Simulation summary

Q: What does optB88-vdW//rev-vdW-DF2 give for the reaction Ni(Me-amd)* → Ni* + Me-amd* on Si-terminated NiSi2(111) (Me-amd: N,N'-dimethylacetamidinate) (remark: this method puts whole depositions too far uphill)?
A: The reaction energy for separately adsorbed reactants and products is 0.41 eV.

Task: estimate the r²SCAN+rVV10 result for the reaction [C2H5O]* + Hf(NMe2)4 → NMe2* + [C2H5O]Hf(NMe2)3 (Hf(NMe2)4 = tetrakis(dimethylamido)hafnium) at a full inhibitor layer of ethanol (bound by EtOH + OH* → C2H5O* + H2O; 4.7 per nm²), less one molecule per cell, on non-crystalline Ta2O5 with 4.7 surface OH groups per square nanometer (lateral cell area: 1.27 nm²) (remark: not checked against measurements; in the adsorbed product the ligand only bridges to the surface; one patch of a glass that a learned potential made; the slab has a lower form).
Answer: reaction energy to the adsorbed products, relative to the separated reactants -1.86 eV

Task: estimate the RPBE//rev-vdW-DF2 result for the reaction cyclo[C(C)CCHCHCH]* → CHCHCHC(C)C* on Ni/Si-terminated NiSi(111) (remark: not checked against measurements; the surface itself rearranges).
Answer: reaction energy for separately adsorbed reactants and products 1.23 eV

Q: What does ωB97M-V//r²SCAN+rVV10 give for the reaction Cl* + H* → HCl(g) (recombinative desorption; both atoms leave one Si atom) with both atoms from the first of two neighbouring top atoms that aren't dimerised (SiH-Cl and SiH-H) on Si(001)-2×1, otherwise covered with H, at −1.5% in-plane strain (2.29 nm² slab cell) (remark: not checked against measurements)?
A: The reaction energy including product desorption is 2.52 eV, the reaction energy, final state = products on the surface before desorption is 2.30 eV and the desorption energy of the gaseous product is 0.22 eV.

Q: What does RPBE//rev-vdW-DF2 give for Zn(C2H5)F* dissociation into ZnF* and C2H5* on W(110) (remark: this method puts whole depositions too far uphill; an adsorbate has partly split)?
A: The reaction energy for separately adsorbed reactants and products is -0.07 eV.

Q: What does optB88-vdW//r²SCAN+rVV10 give for the reaction OH* + CF3COOH → O2CCF3* + H2O on methylated a-SiO2 slab modeling SiOCH, bearing 2.8 Si-CH3 groups and 1.4 OH groups per nm² (lateral cell area: 1.45 nm²) (remark: not checked against measurements; one patch of a glass that a learned potential made; the slab may have a lower form)?
A: The reaction energy to the adsorbed products, relative to the separated reactants is -0.49 eV, the ΔE, separated reactants → separated products is -0.07 eV and the desorption energy of the gaseous by-product is 0.41 eV.

Task: estimate the HSE06-D3(BJ)//r²SCAN+rVV10 result for the etch step (*Ge)(*Si)SiF2 + H(g) → (*Si)SiHF2 + *Ge• (H• breaking the Si-Ge back bond, from the Si side; once the site has reacted with 1 F2) on Si0.5Ge0.5(100)-(2×1), with one F on each dimer atom (Si centre initially coordinated by F at 1.59 and 1.59 Å, Si at 2.34 Å and Ge at 2.38 Å, 1.22 nm² supercell) (remark: not checked against measurements; its electronic state is in doubt; one random arrangement of the alloy).
Answer: reaction energy from the separated reactants to the product -1.29 eV

Q: What does optB88-vdW//rev-vdW-DF2 give for the reaction PF2* → PF* + F* on Si-terminated IrSi(011) (axes b < a < c) (remark: not checked against measurements)?
A: The reaction energy for separately adsorbed reactants and products is -0.93 eV.

Q: What does ωB97M-V//r²SCAN+rVV10 with a CCSD(T) cluster correction give for the reaction SiH2(g) + H* → SiH3* (insertion in a surface bond) at a surface Sn atom next to Ge on Ge(001) surface with a 2×1 surface unit cell and H termination (2.56 nm² slab cell) (remark: not checked against measurements; a structure isn't fully relaxed)?
A: The reaction energy relative to the separated reactants is -2.91 eV.

Q: What does rev-vdW-DF2 give for CH3C(CH2)CH2* dissociation to CH3C(CH)CH2* + H* on the NiAl(110) surface exposing both Al and Ni (remark: not checked against measurements)?
A: The reaction energy for separately adsorbed reactants and products is 0.09 eV.

Q: What does rev-vdW-DF2//r²SCAN+rVV10 give for the reaction [C4H9S]* + MoO2Cl2 → Cl* + [C4H9S]MoO2Cl at a full inhibitor layer of butanethiol (bound by BuSH + OH* → C4H9S* + H2O; 2.7 per nm²) on non-crystalline TiO2 with 4.1 surface OH groups per square nanometer (lateral cell area: 1.46 nm²) (remark: not checked against measurements; in the adsorbed product the ligand only bridges to the surface; one patch of a glass that a learned potential made)?
A: The reaction energy to the adsorbed products, relative to the separated reactants is -1.18 eV.

Q: What does RPBE//rev-vdW-DF2 give for the reaction Pt(CH3)3(Cp)* + H* → Pt(CH3)2(Cp)* + CH4* on Si-terminated PtSi(011) (axes b < a < c) (remark: this method puts whole depositions too far uphill)?
A: The reaction energy for separately adsorbed reactants and products is -1.31 eV.

Q: What does rev-vdW-DF2 give for NH3* → NH2* + H* on Ru(10-11) (remark: not checked against measurements)?
A: The reaction energy for separately adsorbed reactants and products is -0.46 eV.

Q: What does r²SCAN+rVV10 give for the reaction Ca-O + H2O → Ca-OH + H-O of one molecule with one Ca-O bond in non-crystalline CaMgSi2O6 (3 typical bonds, averaged) (remark: this method missed its lab check on reaction energies; a learned potential made the glass; the search is unsure in glasses with a metal; many such bonds gave no path; at some sites the attacked bond doesn't fully break)?
A: The reaction energy relative to the gas-phase molecule and the pristine glass (negative = exothermic) is 0.41 eV.

Task: estimate the rev-vdW-DF2 result for the reaction SiHF3* → SiF3* + H* on Ir(111) (remark: not checked against measurements).
Answer: reaction energy for separately adsorbed reactants and products -1.51 eV

Q: What does RPBE//rev-vdW-DF2 give for SiBr2Cl* → SiBrCl* + Br* on the Si-terminated C54-TiSi2(111) surface (remark: not checked against measurements)?
A: The reaction energy for separately adsorbed reactants and products is -0.06 eV.

Q: What does rev-vdW-DF2//r²SCAN+rVV10 give for the reaction APTES → C9H22NO3Si* + H* (by C-H scission, with the H going to the surface's N; APTES = (3-aminopropyl)triethoxysilane) on TiN(100) (clean surface) (lateral cell area: 1.16 nm²) (remark: not checked against measurements)?
A: The reaction energy to the adsorbed products, relative to the separated reactants is -1.52 eV.

Task: estimate the RPBE//r²SCAN+rVV10 result for the reaction Mo(MeCp)(CO)2(NO) → Mo(MeCp)(CO)(NO)* + CO* (Mo(MeCp)(CO)2(NO) = dicarbonyl(methylcyclopentadienyl)(nitrosyl)molybdenum) on Co(0001) (clean surface) (lateral cell area: 0.84 nm²) (remark: not checked against measurements).
Answer: reaction energy to the adsorbed products, relative to the separated reactants -0.60 eV

Task: estimate the rev-vdW-DF2 result for the reaction SiHCl2* → SiCl2* + H* on Si-terminated ZrSi2(021) (axes c < a < b) (remark: not checked against measurements).
Answer: reaction energy for separately adsorbed reactants and products -0.36 eV

Q: What does r²SCAN+rVV10 give for the reaction H* + H* → H2(g) (recombinative desorption) at the two atoms of one dimer (Ge-H and Ge-H) on H-covered Ge(001)-2×1 (2.56 nm² cell) (remark: not checked against measurements)?
A: The reaction energy including product desorption is 1.41 eV, the reaction energy, final state = products on the surface before desorption is 1.36 eV and the desorption energy of the gaseous product is 0.05 eV.

Task: estimate the rev-vdW-DF2 result for the CH2NCH* + O* → CH2NC* + OH* step on the (111) surface of Cu (remark: not checked against measurements).
Answer: reaction energy for separately adsorbed reactants and products -0.50 eV

Task: estimate the ωB97M-V//r²SCAN+rVV10 with a CCSD(T) cluster correction result for the reaction Cl* + H* → HCl(g) (recombinative desorption) at the two atoms of one dimer (Ge-Cl and Ge-H) on pseudomorphic Si0.75Ge0.25(001)-2×1 on the Si lattice (−1.0% strain), with co-adsorbed H on sites surrounding the reaction site (2.36 nm² slab cell) (remark: not checked against measurements; one random arrangement of the alloy).
Answer: reaction energy including product desorption 2.15 eV, reaction energy, final state = products on the surface before desorption 1.90 eV and desorption energy of the gaseous product 0.25 eV

Q: What does rev-vdW-DF2 give for AlH(CH2CHCH2)* dissociation to Al(CH2CHCH2)* + H* on the IrAl(110) surface exposing both Al and Ir (remark: this method puts whole depositions too far uphill)?
A: The reaction energy for separately adsorbed reactants and products is -0.16 eV.

Q: What does rev-vdW-DF2 give for the reaction Rh(CH2CHCH2)3* + O* → Rh(CH2CHCH2)2* + CH2CHCH2O* on Rh(111) precovered with 5.7 CO per nm² (simulation cell of 1.57 nm² in the surface plane) (remark: this method puts whole depositions too far uphill)?
A: The reaction energy for separately adsorbed reactants and products is -1.44 eV.

Task: estimate the r²SCAN+rVV10//rev-vdW-DF2 result for Cp ligand loss from Al(CH3CH(CH2)CH3)(Cp)* to give Al(CH3CH(CH2)CH3)* and adsorbed Cp on Al/Co-terminated CoAl(110) (remark: this method puts whole depositions too far uphill; the program warned about an electronic state; the slab's lower magnetic state isn't used).
Answer: reaction energy for separately adsorbed reactants and products 0.21 eV

Task: estimate the HSE06-D3(BJ)//r²SCAN+rVV10 result for the reaction N-[C4H8O]* + RuCp2 → N-Ru(C5H5)* + [C4H8O]C5H5* (RuCp2 = bis(cyclopentadienyl)ruthenium) at a full inhibitor layer of butanal (bound by butanal → C4H8O*; 0.9 per nm²) on a-Si3N4 with 4.3 NH2/nm² and 4.3 NH/nm² (lateral cell area: 1.16 nm²) (remark: not checked against measurements; its edge-sharing tetrahedra may be unusually reactive; one patch of a glass that a learned potential made; the slab has a lower form).
Answer: reaction energy to the adsorbed products, relative to the separated reactants 1.97 eV

Task: estimate the RPBE//rev-vdW-DF2 result for the reaction CH3CHCH2* → CH2CHCH2* + H* on Mo(321) (remark: not checked against measurements).
Answer: reaction energy for separately adsorbed reactants and products -0.82 eV

Q: What does r²SCAN+rVV10//rev-vdW-DF2 give for the reaction Si3H8* + Cl* → SiH3SiH2SiH2* + HCl* on Ni-terminated δ-Ni2Si(100) (axes b < a < c) (remark: not checked against measurements; an adsorbate has partly split)?
A: The reaction energy for separately adsorbed reactants and products is 0.42 eV.

Q: What does r²SCAN+rVV10//rev-vdW-DF2 give for the reaction AlCpCl* → Al(Cp)* + Cl* on Al-terminated θ-CuAl2(001) (remark: this method puts whole depositions too far uphill)?
A: The reaction energy for separately adsorbed reactants and products is 0.19 eV.

Task: estimate the rev-vdW-DF2//r²SCAN+rVV10 result for the reaction N-H* + SnCl4 → N-SnCl3* + HCl on a-Si2N2O surface with 1.7 NH2 nm⁻², 3.4 OH nm⁻² and 3.4 NH nm⁻² (lateral cell area: 1.18 nm²) (remark: not checked against measurements; its edge-sharing tetrahedra may be unusually reactive; one patch of a glass that a learned potential made; the slab has a lower form).
Answer: ΔE, separated reactants → separated products 0.21 eV

Q: What does PBE0-D3(BJ) on r²SCAN+rVV10 geometries give for the reaction Si-N + HF → Si-F + H-N of one molecule with one Si-N bond in SiOCN (amorphous, 11 at% H, model formula Si40O40N18C10H14) (at one 1.75 Å Si–N bond selected for a low-energy product, attacked Si coordinated by 2 O and 2 N, leaving N by 3 Si at 125° and 126° to that bond) (remark: the same calculation in r2SCAN+rVV10 missed its lab check on reaction energies; the glass is a bond-switching model)?
A: The reaction energy relative to the gas-phase molecule and the pristine glass (negative = exothermic) is -1.58 eV.

Task: estimate the r²SCAN+rVV10 result for the reaction MoCl5 → MoCl4* + Cl* at a full inhibitor layer of hexafluoroacetylacetone (enol) (bound by Hhfac + OH* → C5HO2F6* + H2O; 2.7 per nm²), less one molecule per cell, on non-crystalline Al2O3 with 7.2 surface OH groups per square nanometer (lateral cell area: 1.11 nm²) (remark: not checked against measurements; in the adsorbed product the ligand only bridges to the surface; one patch of a glass that a learned potential made; the slab has a lower form).
Answer: reaction energy to the adsorbed products, relative to the separated reactants -0.54 eV